Formula, Symmetry, System, Method, Remark, E_f [eV]
Sr₂CdAs₂, "Cmc2₁, #36", "V_Cd[0], 30-atom cell, μi = μi(pure element)", HSE, doubtful: it includes the strain energy of another functional's geometry, 2.91
In2AsBi, P-4m2, "neutral In vacancy, 32-atom cell, from the pure elements", vdW-DF-C09, doubtful: it includes the strain energy of another functional's geometry, 1.41
In₂Al₅AsSb₆, "Imm2, #44", "Oᵢ[0], 28-atom cell, μi = μi(pure element)", r²SCAN+D3(BJ), doubtful: it includes the strain energy of another functional's geometry, -2.18
Sc₄RuCu₂Ga, "R3̄m, #166", "V_Ga[0], 32-atom cell, μi = μi(pure element)", LDA, doubtful: it includes the strain energy of another functional's geometry, 2.44
Sc₆O, "P3̄1m, #162", "V_O[0], supercell of 28 atoms, under scandium-rich conditions", PET-OMat-S (machine-learned potential), -, -0.04
Mg2Ga9Al, P4/mmm, "neutral Ga vacancy (site 1 of 4), 24-atom cell, from the pure elements", optB88-vdW, doubtful: it includes the strain energy of another functional's geometry, -0.15
AuBiAs, "P2₁3, #198", "Biᵢ[0], 24-atom cell, μi = μi(pure element)", HSE, doubtful: it includes the strain energy of another functional's geometry, 2.30
Ta₂NbMoSe₈, "P6̄m2, #187", "Mo_Ta[0], 36-atom cell, μi = μi(pure element)", PET-OMat-S (machine-learned potential), doubtful: it includes the strain energy of another functional's geometry, 0.38